First-principles data

- bare amorphous Al2O3, one impact of a neutral 35 eV Ar atom, incident along the normal, aimed at a point 0.1 Å from the highest Al atom, on a line that passes 0.10 Å from Al 0.5 Å below the top and 1.69 Å from O at the top, slab at 0 K, depths below the host's highest atom, negative above it: r2SCAN molecular dynamics (remark: one trajectory, not a mean; a learned potential made the glass) distance from the projectile to its nearest atom (at 1 fs) 3.77 Å, distance from the projectile to its nearest atom (at 6 fs) 3.20 Å, distance from the projectile to its nearest atom (at 11 fs) 2.56 Å, distance from the projectile to its nearest atom (at 16 fs) 1.92 Å, distance from the projectile to its nearest atom (at 22.3 fs) 1.40 Å, distance from the projectile to its nearest atom (at 46.6 fs) 2.70 Å
- bromine-terminated silicon (100) in the 2×1 reconstruction (one Br at each end of every dimer), one impact of a neutral 50 eV Ar atom, incident at 75° from the normal, on a line that passes 1.18 Å from Br 2.1 Å above the top and 0.66 Å from Br 2.1 Å above the top, slab at 0 K, depths below the host's highest atom, negative above it: r2SCAN molecular dynamics (remark: one trajectory, not a mean) distance from the projectile to its nearest atom (at 164.8 fs) 4.13 Å